Computed values

monoclinic zirconium oxide, substitutional germanium on the zirconium site paired with substitutional fluorine on the oxygen site, charge 0, spin 1/2, on the O site with 3 Zr at a mean 2.09 Å, about C1 symmetry, nucleus: Zr with 7 O at 2.06 to 2.28 Å, 3.74 Å from the atom with the most spin
functional: DD-PBE0 on HSE06 geometries
remark: this charge is never the stable one; the isotropic part lacks core polarization
axial hyperfine parameter b of ⁹¹Zr (defined by A∥ = a + 2b): -0.68 MHz